First-principles data

Task: estimate the r2SCAN result for CoNi2 in C2/c.
Answer: a-axis lattice constant 4.231 Å, lattice constant b 7.467 Å, c-axis lattice parameter 4.219 Å, volumetric mass density 9.227 g/cm3, average nearest-neighbour interatomic distance 2.445 Å and conventional-cell β 107.8 °

Q: What does r2SCAN give for the (11-20) face of ScZrSnC in #186 (8.3 Å thick film)?
A: The WF is 3.3 eV.

Task: estimate the HSE06 result for the (110) face of ScHf3Pt2 in #26 (7.9 Å thick film) (remark: doubtful: it includes the strain energy of another functional's geometry).
Answer: E_surf 2.2 J m⁻²

Q: What does r2SCAN give for Zn5S2SeTe2 in #160?
A: The calculated bandgap energy is 0.9 eV.

Q: What does PBEsol give for the (110) face of Mg3AgCu2 in #123 (8.8 Å thick film)?
A: The WF is 3.8 eV.

Q: What does PBEsol give for Sc4PtNi2Au in R-3m?
A: The electronic density of states near the Fermi level (within about 0.2 eV) is 0.672 states/eV per atom, the G_Hill is 44.00 GPa, the polycrystalline Young's modulus (Hill) is 118.3 GPa, the c11 is 188.2 GPa, the c12 is 99.60 GPa and the c13 is 95.58 GPa.

Task: estimate the r2SCAN+rVV10 result for the neutral Rh vacancy (V_Rh) in CdRhF6 in #148 (supercell of 32 atoms).
Answer: calculated largest energy gap near the Fermi level 1.793 eV and calculated E_LUMO − E_HOMO 0.000 eV

Task: estimate the r2SCAN result for LaY3As4 in #65.
Answer: electronic density of states near the Fermi level (within about 0.4 eV) 0.082 states/eV per atom

Task: estimate the r2SCAN result for the (11-20) surface of BaSrPtZn in R3m (8.9 Å film).
Answer: E_surf 0.6 J m⁻²

Q: What does HSE06 give for Cu incorporated on the Ge sublattice (Cu_Ge) (5-fold site) in orthorhombic CaGe2O5 (1 out of 8)?
A: The calculated largest energy gap near the Fermi level is 2.007 eV, the calculated E_LUMO − E_HOMO is 2.007 eV, the total magnetic moment per cell is 1 μ_B and the largest local spin magnetic moment μ_spin is 0.755 μ_B.

Q: What does r2SCAN+D3(BJ)-ATM give for the (001) face of AgCu4 in #12 (12.4 Å thick film)?
A: The WF is 4.3 eV.

Q: What does HSE03 give for the (100) face of BaSnNb2O8 in #12 (4.5 Å thick film)?
A: The calculated lowest direct band-gap energy E_dir is 3.059 eV.

Task: estimate the PBEsol result for TaNi4P2 in #136 (remark: without LO-TO splitting).
Answer: ω_max(Γ) 441 cm-1

Q: What does TASK give for neutral Fe on the Zn site (Fe_Zn) in ZnFePO5 in #2 (supercell of 32 atoms)?
A: The total magnetic moment per cell is 4 μ_B and the largest local spin magnetic moment μ_spin is 4.225 μ_B.

Q: What does PBEsol give for Cd6S5Se in Cm?
A: The formation energy per atom is -0.6 eV/atom.

Q: What does PBEsol give for Zr2VCo3 in #166?
A: The electronic density of states near the Fermi level (within about 0.4 eV) is 1.026 states/eV per atom, the G_Hill is 84.56 GPa, the polycrystalline Young's modulus (Hill) is 221.4 GPa, the c11 is 342.1 GPa, the c12 is 101.8 GPa and the c13 is 130.2 GPa.

Q: What does PBEsol give for the (100) surface of HfMoGe in Pnma (3.5 Å film)?
A: The E_surf is 2.7 J m⁻².

Task: estimate the r2SCAN0 result for RhAsP in #14.
Answer: calculated bandgap energy 1.7 eV

Task: estimate the MS-PBEl result for the (100) face of BaIr2As2 in #139 (8.1 Å thick film) (remark: doubtful: it includes the strain energy of another functional's geometry).
Answer: E_surf 0.8 J m⁻²

Task: estimate the PBEsol result for the neutral Br vacancy (V_Br) in a sheet of YBr3 (supercell of 32 atoms) (remark: doubtful: the cell's symmetry or starting geometry may have kept it from a lower structure).
Answer: largest local spin magnetic moment μ_spin 0.119 μ_B

Q: What does r2SCAN+rVV10 give for NbW4S8Se2 in #8?
A: The formation energy per atom is -1.0 eV/atom.

Task: estimate the r2SCAN result for the (010) surface of TeO2 in Fdd2 (10.6 Å film).
Answer: EA 2.6 eV

Q: What does r2SCAN give for the (101) face of scheelite GdNbO4 (9.4 Å thick film)?
A: The EA is 1.6 eV.

Q: What does r2SCAN give for the neutral Te vacancy (Vac_Te) (next to 2 Cr, 1 In and 1 V) in InCr3VTe8 in #160 (supercell of 26 atoms)?
A: The electronic density of states near the Fermi level (within about 0.4 eV) is 0.356 states/eV per atom, the spin polarisation in the vicinity of the Fermi level is 54.17 %, the total magnetic moment per cell is 20.15 μ_B and the largest local spin magnetic moment μ_spin is 3.367 μ_B.

Task: estimate the HSE06 result for the (010) face of SnSi2Ge3 in #36 (H-terminated 10.5 Å slab).
Answer: calculated bandgap energy 0.6 eV

Task: estimate the MS-PBEl result for a neutral Au interstitial (Au_i) in Au9CuIn2 in #123 (24-atom supercell, elemental reference states) (remark: doubtful: it includes the strain energy of another functional's geometry).
Answer: ΔEf 2.0 eV

Q: What does HSE06 give for BaLaTe2 in #123?
A: The electronic density of states near the Fermi level (within about 0.4 eV) is 0.385 states/eV per atom.

Task: estimate the r2SCAN result for the (10-11) face of SrO in #194 (9.0 Å thick film).
Answer: E_vac − E_VBM 4.6 eV

Q: What does r2SCAN give for RbMoCl6 in #166?
A: The mean atomic volume is 28 Å³/atom.

Task: estimate the r2SCAN+D3(BJ) result for Ca3Lu4O9 in #146.
Answer: static εr 15

Q: What does LDA give for Zr substituting for Hf (next to 2 Se and 4 Te) in Hf4SSe4Te3 in P1 (1 in 8)?
A: The electronic density of states near the Fermi level (within about 0.4 eV) is 0.204 states/eV per atom.

Q: What does HSE06 give for the (101) face of D1a WNi4 (6.0 Å thick film)?
A: The electronic density of states near the Fermi level (within about 0.2 eV) is 0.643 states/eV per atom.